DFT results

According to DFT (PBEsol), RhHfAs in P6̄2m has a formation energy from the elements of -1.0 eV atom⁻¹.
According to DFT (PBEsol), an aluminum substitutional on boron (site 3 of 4) in NiCo₂FeB₄ in Pm (sublattice concentration 1/16) has a ΔE_sub of 2.3 eV.
According to evGW@r²SCAN, Ba4N2HBr in R-3m has a computed largest energy gap near the Fermi level of 2.280 eV and a computed energy of the lowest unoccupied state relative to the highest occupied state of 2.280 eV.
At the PET-OMat-S (machine-learned potential) level, Cu₃Ir in P4/nmm shows a softest optical mode frequency at q = 0 (negative if unstable) of 60.91 cm-1.
According to HSE06 hybrid DFT, a neutral scandium-on-zirconium antisite (site 2 of 4) in Zr₆HfSc in Amm2 (32 atoms per supercell) has a near-Fermi-level density of states (DOS, window half-width ≈ 0.4 eV) of 0.596 states/eV per atom.
According to r²SCAN+D4, K₂CsI₂Br in Cmmm (remark: doubtful) has a harmonic mean of the directional hole effective masses of 1.149 mₑ.
According to DFT-LDA, AuPS2 in Pm has a CBM effective mass of 0.54 mₑ.
At the r2SCAN meta-GGA level, a (101̄0)-oriented surface of GaY₆As₂ in P6̄2m (thickness t = 6.8 Å) shows a surface energy per unit area of 0.8 J/m2.
At the DFT (PBEsol) level, In₃GaSbP₂As in Cm shows a formation energy from the elements of -0.1 eV atom⁻¹.
At the HSE06 hybrid DFT level, GaTaSc in P4/nmm shows a near-Fermi-level density of states (DOS, window half-width ≈ 0.2 eV) of 0.273 states/eV per atom.
According to DFT (PBEsol), a (1 0 0)-oriented surface of CoY₃ in Pnma (thickness t = 3.4 Å) has a ⟨d_NN⟩ of 2.663 Å, a film thickness t from the outermost nuclear positions of 3.032 Å and a shortest interatomic contact of 2.644 Å.
At the DFT-LDA level, Cu substituting for Cd in Cd3Zn4Se7 in R3 (1 in 6) (remark: doubtful: it includes the strain energy of another functional's geometry) shows a ΔE_sub of 1.3 eV.
At the r²SCAN+D3(BJ)-ATM level, a cadmium substitutional on indium in InScLa in P4/nmm (sublattice concentration 1/8) shows a near-Fermi-level density of states (DOS, window half-width ≈ 0.4 eV) of 1.122 states/eV per atom.
According to MACE-MPA-0 (machine-learned potential), an yttrium substitutional on lanthanum in rhombohedral lanthanum gallate (sublattice concentration 1/6) has a ΔE_sub of 0.3 eV.
According to HSE06 hybrid DFT, a (0 1 0)-oriented surface of HgTl₂Se₂ in Pbam (thickness t = 5.7 Å) has an E_vac − E_VBM of 5.3 eV.
According to r²SCAN+SOC, the (11-20) surface of Ti3WRu4 in R-3m (10.8 Å film) has a near-Fermi-level density of states (DOS, window half-width ≈ 0.2 eV) of 0.567 states/eV per atom.
At the HISS level, Ca substituting for Sn in rock-salt SnSe in Fm-3m (1 in 16) shows a computed energy of the lowest unoccupied state relative to the highest occupied state of 0.000 eV.
At the r2SCAN meta-GGA level, Mn substituting for Pd in MoSi2-type Ti2Pd in I4/mmm (1 in 9) (remark: doubtful) shows a ΔE_sub of 1.5 eV.
At the r2SCAN meta-GGA level, a neutral Pt vacancy (site 1 of 2) in MnRhPt6 in I4/mmm (32-atom cell, from the pure elements) (remark: doubtful) shows a formation energy E_f of 1.3 eV.
According to HSE06 hybrid DFT, the (010) surface of TiTaMo3 in Fmm2 (4.5 Å film) has a near-Fermi-level density of states (DOS, window half-width ≈ 0.2 eV) of 0.627 states/eV per atom.
According to BLYP, Pt substituting for Ni in Heusler LiNi2Ge in Fm-3m (1 in 16) (remark: doubtful: it includes the strain energy of another functional's geometry) has a ΔE_sub of -0.3 eV.
At the HSE06 hybrid DFT level, a neutral Nb-on-Ti antisite (site 3 of 3) in Zr2Ti3NbN6 in P3m1 (48-atom cell, from the pure elements) (remark: doubtful: it includes the strain energy of another functional's geometry) shows a formation energy E_f of 1.1 eV.
At the mBEEF level, Ni₃Ti₅ in Im3̄m shows a formation energy from the elements of -0.2 eV atom⁻¹.
At the PBEsol+DMFT level, FeAgRb₂F₆ in Fm3̄m (remark: not the ground state) shows a largest screened d-shell local moment in the paramagnetic phase of 4.821 μ_B and a max. d-shell μ_inst of 4.838 μ_B.
According to DFT (PBEsol), Cu substituting for Au (next to 11 Au and 1 Ir) in IrAu8 in I4/mmm (4.17% Cu) has a near-Fermi-level density of states (DOS, window half-width ≈ 0.4 eV) of 0.550 states/eV per atom.
According to r2SCAN meta-GGA, a (0 1 0)-oriented surface of Ca₈Sr₄Ba in C2/m (thickness t = 8.5 Å) has a near-Fermi-level density of states (DOS, window half-width ≈ 0.2 eV) of 1.165 states/eV per atom.
At the DFT (PBEsol) level, Fe4Ir4Mn4AlGa3 in P-43m shows a computed E_gap of 0.0 eV.
According to r2SCAN meta-GGA, a (0 1 0)-oriented surface of Sn₂Au₃Mg₈ in Cmmm (thickness t = 20.5 Å) has a ⟨d_NN⟩ of 2.800 Å, a film thickness t from the outermost nuclear positions of 20.53 Å and a shortest interatomic contact of 2.691 Å.
According to r2SCAN meta-GGA, the (010) surface of MgY3Ir2RhZn2 in Amm2 (12.3 Å film) has a near-Fermi-level density of states (DOS, window half-width ≈ 0.2 eV) of 0.337 states/eV per atom.
According to r²SCAN+rVV10, a (0 0 1)-oriented surface of BiNiSe in P2₁3 (thickness t = 9.2 Å) has a workfunction of 4.4 eV.
At the DFT (PBEsol) level, AlPt₂Ti₂Sb in I4̄2d shows a formation energy from the elements of -0.9 eV atom⁻¹.
According to TM, In₂Al₂BN₂As₃ in Pm (remark: doubtful: it includes the strain energy of another functional's geometry) has a mixing energy relative to In₄BN₂As₃ and Al₄BN₂As₃ in the R3m structure of -3.375 meV/atom.